We ran AM05 on a (010) thin film of Sr3Al2Ge2 (roughly 7 angstroms thick) and found that its average DOS within approximately ±0.2 eV of the Fermi level is 0.560 states/eV per atom.
When the (11-20) surface of Pd2AsTe in P-6m2 (4.0 Å film) is calculated with HSEsol (remark: doubtful), the average DOS within approximately ±0.2 eV of the Fermi level is 0.579 states/eV per atom.
We ran hybrid DFT (HSE06) on TiNbSb in No. 107 and found that its average DOS within approximately ±0.2 eV of the Fermi level is 0.399 states/eV per atom and its average vF is 5.333 10⁵ m/s.
We ran DFT (PBEsol) on a (110) thin film of Ca5PdAu4 (ca. 8 Å thick, outermost gold exchanged for lithium) and found that its average DOS within approximately ±0.2 eV of the Fermi level is 0.792 states/eV per atom.
We ran mBEEF on the (100) face of Ru2Rh3Pt4 in No. 12 (10.9-Å-thick slab) and found that its average DOS within approximately ±0.2 eV of the Fermi level is 1.380 states/eV per atom.
We ran HISS on the (110) face of monoclinic Pt3Si (9.1-Å-thick slab) and found that its average DOS within approximately ±0.2 eV of the Fermi level is 0.386 states/eV per atom.
We ran hybrid DFT (HSE06) on NdRhSi3 in No. 107 and found that its average DOS within approximately ±0.2 eV of the Fermi level is 0.260 states/eV per atom, its spin polarization ratio near the Fermi energy is -0.59 % and its maximum local spin moment is 3.029 μ_B.
When the (110) face of BaAg2Sb2 in No. 129 (9.5-Å-thick slab) is calculated with MS0, the average DOS within approximately ±0.2 eV of the Fermi level is 0.433 states/eV per atom.
We ran rVV10 on a nanosheet of Nb2RhS6 in No. 12 (1 ML) and found that its average DOS within approximately ±0.2 eV of the Fermi level is 0.302 states/eV per atom.
When the (10-10) surface of Y3Rh2Au3 in P-62m (6.2 Å film) is calculated with DFT (r2SCAN), the average DOS within approximately ±0.2 eV of the Fermi level is 0.512 states/eV per atom.
When the (001) face of Hf2N in No. 58 (8.0-Å-thick slab) is calculated with DFT (PBEsol), the average DOS within approximately ±0.2 eV of the Fermi level is 0.765 states/eV per atom.
We ran hybrid DFT (HSE06) on the (110) face of NbRh8 in No. 139 (11.4-Å-thick slab) and found that its average DOS within approximately ±0.2 eV of the Fermi level is 0.919 states/eV per atom.
When the (101) face of Ti4IrRh in No. 123 (8.7-Å-thick slab) is calculated with optB88-vdW, the average DOS within approximately ±0.2 eV of the Fermi level is 0.896 states/eV per atom.
We ran DFT (r2SCAN) on the (11-20) surface of FePtPdNi in R3m (6.7 Å film) and found that its average DOS within approximately ±0.2 eV of the Fermi level is 0.806 states/eV per atom, its spin polarization ratio near the Fermi energy is -53.85 % and its maximum local spin moment is 3.356 μ_B.
We ran DFT (PBEsol) on the (0001) face of CuZnAs in No. 164 (14.4-Å-thick slab) and found that its average DOS within approximately ±0.2 eV of the Fermi level is 0.407 states/eV per atom.
We ran DFT (PBEsol) on TaNi5 in Cmmm and found that its average DOS within approximately ±0.2 eV of the Fermi level is 0.806 states/eV per atom, its VRH shear modulus G is 101.5 GPa, its Hill Young's modulus EH is 266.5 GPa, its Poisson's ratio (Voigt–Reuss–Hill average) is 0.313, its polycrystalline longitudinal sound velocity is 5.687 km/s and its aggregate shear-wave velocity VS is 2.968 km/s.
When a nanosheet of MnFeS2 in No. 115 (1 ML) is calculated with HSEsol, the average DOS within approximately ±0.2 eV of the Fermi level is 0.262 states/eV per atom, the spin polarization ratio near the Fermi energy is 11.38 % and the maximum local spin moment is 4.127 μ_B.
We ran hybrid DFT (HSE06) on a (110) thin film of Mg3PdZn (thickness ≈ 9 Å, indices referred to the ordered cell, Al substituted for the outermost Mg) and found that its average DOS within approximately ±0.2 eV of the Fermi level is 0.287 states/eV per atom.
We ran hybrid DFT (HSE06) on the (110) surface of CaAuZn3 in Cmcm (10.2 Å film) and found that its average DOS within approximately ±0.2 eV of the Fermi level is 0.363 states/eV per atom.
When the (100) face of Pt8PdCu2 in No. 12 (13.4-Å-thick slab) is calculated with DFT (PBEsol), the average DOS within approximately ±0.2 eV of the Fermi level is 1.379 states/eV per atom.
When NbAu4 in No. 139 is calculated with DFT (PBEsol), the average DOS within approximately ±0.2 eV of the Fermi level is 0.501 states/eV per atom, the VRH shear modulus G is 37.61 GPa, the Hill Young's modulus EH is 105.5 GPa, the stiffness matrix element C11 is 223.1 GPa, the stiffness matrix element C12 is 141.7 GPa and the stiffness matrix element C13 is 171.8 GPa.
We ran WC on Sn in No. 194 and found that its average DOS within approximately ±0.2 eV of the Fermi level is 0.058 states/eV per atom.
We ran HSE12s on RuCoGa2 in No. 225 and found that its average DOS within approximately ±0.2 eV of the Fermi level is 0.228 states/eV per atom and its average vF is 9.363 10⁵ m/s.
When Mg2Y3Au3Zn in Amm2 is calculated with DFT (r2SCAN), the average DOS within approximately ±0.2 eV of the Fermi level is 0.677 states/eV per atom.
We ran DFT (PBEsol) on the (110) face of HfZrAg in No. 107 (4.5-Å-thick slab) and found that its average DOS within approximately ±0.2 eV of the Fermi level is 1.478 states/eV per atom.
When PtNb2Te6 in No. 12 is calculated with rVV10, the average DOS within approximately ±0.2 eV of the Fermi level is 0.287 states/eV per atom.
When the (101) face of α″-Fe8N (12.4-Å-thick slab) is calculated with DFT (PBEsol), the average DOS within approximately ±0.2 eV of the Fermi level is 0.872 states/eV per atom, the spin polarization ratio near the Fermi energy is -19.94 % and the maximum local spin moment is 2.869 μ_B.
When the (010) face of SrSb2 in No. 11 (6.5-Å-thick slab) is calculated with hybrid DFT (HSE06) (remark: doubtful), the average DOS within approximately ±0.2 eV of the Fermi level is 0.201 states/eV per atom.
When the (110) face of Pt8Ge in No. 139 (11.7-Å-thick slab) is calculated with hybrid DFT (HSE06), the average DOS within approximately ±0.2 eV of the Fermi level is 0.756 states/eV per atom.
When Fe4Pd4Ni in No. 139 is calculated with DFT (PBEsol), the average DOS within approximately ±0.2 eV of the Fermi level is 0.972 states/eV per atom, the spin polarization ratio near the Fermi energy is -68.68 % and the maximum local spin moment is 2.891 μ_B.
When the (100) face of Ru4NiSi5 in No. 12 (11.7-Å-thick slab) is calculated with TM, the average DOS within approximately ±0.2 eV of the Fermi level is 0.365 states/eV per atom.
We ran DFT (r2SCAN) on the (001) face of Ti5O2 in No. 15 (13.4-Å-thick slab) and found that its average DOS within approximately ±0.2 eV of the Fermi level is 0.676 states/eV per atom.